Simulation summary

GGA-PBE gives AuGaSe2 (I-42m, #121) a N(E) within ~0.2 eV of EF of 0.196 states/eV per atom.
LDA predicts that Pt (Fm-3m) has a N(E) within ~0.2 eV of EF of 1.786 states/eV per atom and an average vF of 4.392 10⁵ m/s.
GGA-PBE gives BaCaIrO4 (I4mm, #107) a N(E) within ~0.2 eV of EF of 0.559 states/eV per atom.
PBEsol+D3(BJ) predicts that AuGaSSe (Cm, #8) (+1% biaxial strain parallel to (001)) (remark: doubtful) has a N(E) within ~0.2 eV of EF of 0.153 states/eV per atom.
rSCAN gives ScTiN2 (P4/mmm, #123) (at 15 GPa) a N(E) within ~0.2 eV of EF of 0.260 states/eV per atom and an average vF of 7.155 10⁵ m/s.
GGA-PBEsol gives Hf3Zr3N4 (Cm, #8) (-1% [001] uniaxial strain) a N(E) within ~0.2 eV of EF of 0.450 states/eV per atom, a ΔE vs. the undeformed cell of 1.228 meV atom⁻¹ and a uniaxial stress σ (positive in tension) of -2.905 GPa.
LDA gives gray antimony (Sb) (+1.5% [11-20] uniaxial strain) (remark: doubtful) a N(E) within ~0.2 eV of EF of 0.063 states/eV per atom.
MS2 gives a free-standing 2D crystal of Ta2GeO2 a N(E) within ~0.2 eV of EF of 0.563 states/eV per atom.